PET-OMat-S (machine-learned potential) predicts that YRuCu (space group Imma) has a polycrystalline shear modulus in the Voigt-Reuss-Hill approximation of 40.64 GPa, an E_Hill of 109.8 GPa, a Poisson's ratio from the Hill-averaged bulk and shear moduli of 0.351, a longitudinal sound speed in the polycrystalline material of 4.663 km s⁻¹, a polycrystalline transverse sound velocity of 2.233 km s⁻¹ and a Debye temperature from elastic constants of 289.5 K.
SevenNet-0+D3(BJ) (machine-learned potential) predicts that BaBi2O4 (space group R-3m) has a polycrystalline shear modulus in the Voigt-Reuss-Hill approximation of 5.70 GPa, an E_Hill of 16.43 GPa, a C11 of 94.82 GPa, a C12 of 79.90 GPa, a C13 of 17.66 GPa and a C33 of 52.64 GPa.
PET-OMat-S (machine-learned potential) gives Cd4ZnSeTe4 (space group R3m) a polycrystalline shear modulus in the Voigt-Reuss-Hill approximation of 14.42 GPa, an E_Hill of 38.29 GPa, a C11 of 59.59 GPa, a C12 of 26.86 GPa, a C13 of 23.63 GPa and a C33 of 65.44 GPa.
PET-MAD-S 1.6 (machine-learned potential) gives ScTiMo4 (space group F-43m) a polycrystalline shear modulus in the Voigt-Reuss-Hill approximation of 75.01 GPa, an E_Hill of 195.5 GPa, a C11 of 252.2 GPa, a C12 of 121.7 GPa, a C44 of 82.33 GPa and a Poisson's ratio from the Hill-averaged bulk and shear moduli of 0.303.
PET-OMat-S (machine-learned potential) gives Ca2CdSeO6 (space group R-3) a polycrystalline shear modulus in the Voigt-Reuss-Hill approximation of 41.66 GPa, an E_Hill of 111.2 GPa, a Poisson's ratio from the Hill-averaged bulk and shear moduli of 0.335, a longitudinal sound speed in the polycrystalline material of 5.883 km s⁻¹, a polycrystalline transverse sound velocity of 2.932 km s⁻¹ and a Debye temperature from elastic constants of 420.9 K.
PET-MAD-S 1.6 (machine-learned potential) gives RuCuAl4 (space group P4/mcc) (remark: doubtful) a polycrystalline shear modulus in the Voigt-Reuss-Hill approximation of 62.86 GPa, an E_Hill of 159.5 GPa, a C11 of 181.8 GPa, a C12 of 85.25 GPa, a C13 of 60.48 GPa and a C33 of 263.4 GPa.
vdW-DF-cx predicts that CaAgSb (space group F-43m) has a polycrystalline shear modulus in the Voigt-Reuss-Hill approximation of 27.65 GPa, an E_Hill of 71.68 GPa, a C11 of 89.30 GPa, a C12 of 43.32 GPa and a C44 of 31.27 GPa.
rVV10 gives Zr2TiS2Se4 (space group C2/m) a polycrystalline shear modulus in the Voigt-Reuss-Hill approximation of 23.01 GPa, an E_Hill of 57.12 GPa, a highest Gamma-point phonon wavenumber of the calculated cell of 302.5 cm-1 and a Poisson's ratio from the Hill-averaged bulk and shear moduli of 0.241.
PET-MAD-S 1.6 (machine-learned potential) gives Ti2Mo2C3N (space group Cmmm) a polycrystalline shear modulus in the Voigt-Reuss-Hill approximation of 134.6 GPa, an E_Hill of 346.1 GPa, a Poisson's ratio from the Hill-averaged bulk and shear moduli of 0.285, a longitudinal sound speed in the polycrystalline material of 8.078 km s⁻¹, a polycrystalline transverse sound velocity of 4.427 km s⁻¹ and a Debye temperature from elastic constants of 677.5 K.
GGA-PBEsol gives Al2AsPSe6Te2 (space group P1) a polycrystalline shear modulus in the Voigt-Reuss-Hill approximation of 11.76 GPa, an E_Hill of 30.07 GPa, a Poisson's ratio from the Hill-averaged bulk and shear moduli of 0.278, a longitudinal sound speed in the polycrystalline material of 2.903 km s⁻¹ and a polycrystalline transverse sound velocity of 1.609 km s⁻¹.
SevenNet-l3i5 (machine-learned potential) gives MgLa2InN (space group P4/mmm) a polycrystalline shear modulus in the Voigt-Reuss-Hill approximation of 27.87 GPa, an E_Hill of 73.92 GPa, a C11 of 123.4 GPa, a C12 of 48.73 GPa, a C13 of 50.99 GPa and a C33 of 94.67 GPa.
PET-OMat-S (machine-learned potential) gives AuCu2AsTe4 (space group I-42m) a polycrystalline shear modulus in the Voigt-Reuss-Hill approximation of 14.48 GPa, an E_Hill of 39.68 GPa, a C11 of 65.57 GPa, a C12 of 46.69 GPa, a C13 of 43.79 GPa and a C33 of 60.76 GPa.